According to mBEEF, K substituting for Ba in Ba2HfMoO6 [Fm-3m] (1 in 8) (remark: doubtful: it includes the strain energy of another functional's geometry) has a substitutional energy of 2.10 eV. At the DFT-PBEsol level, Sn substituting for Al (6-fold site) in Sc3Cu2Al7 [C2/m] (1 in 21) shows an electronic DOS in a window of about ±0.4 eV centered on the Fermi energy of 0.401 states/eV per atom. According to vdW-DF-cx, Rb4RhO4 [C2/m] has a largest atomic spin magnetic moment of 1.500 μB. According to rev-vdW-DF2, Mg2Nb2O7(010) [C2/m] (13.1 Å film) has an ionization energy of 7.23 eV. According to DFT-HSE06, a neutral Ga-on-In antisite (5-fold site) in Ca2Zn4In3Ga [P-4m2] (30-atom cell) has an electronic DOS in a window of about ±0.4 eV centered on the Fermi energy of 0.306 states/eV per atom. According to SOGGA, Hf3P(010) [Cmcm] (15.4 Å film) has a WF of 4.01 eV. According to DFT-r2SCAN, Hf4Ti2SiGe3 [Amm2] has a transverse elastic wave velocity in the polycrystal of 3.177 km/s and a Θ_D (elastic) of 401.7 K. At the mBEEF level, a neutral Si vacancy (next to 1 Ge and 3 Sn) in SnGeSi3 [C2/m] (30-atom cell) shows an electronic DOS in a window of about ±0.4 eV centered on the Fermi energy of 0.186 states/eV per atom. At the r2SCAN+rVV10 level, an ultrathin sheet of MnTa2F12 [P-1] (1 layer) shows a net spin moment of 0.33 μB per atom. At the DFT-r2SCAN level, Au substituting for Ni in CoPd2Ni [P-6m2] (1 in 9) shows an electronic DOS in a window of about ±0.4 eV centered on the Fermi energy of 0.970 states/eV per atom, a spin polarization around the Fermi energy of -70.73 %, a total magnetic moment per cell of 31.18 μB and a largest atomic spin magnetic moment of 2.232 μB. According to DFT-PBEsol, a neutral missing Nb atom (10-fold site) in Nb4Sn3 [I4/mmm] (35-atom cell, Nb-rich) has a formation enthalpy of 2.03 eV. At the DFT-r2SCAN level, a neutral Ba vacancy (18-fold site) in Ba3Ga5 [P63/mmc] (32-atom cell) shows an electronic DOS in a window of about ±0.4 eV centered on the Fermi energy of 0.394 states/eV per atom.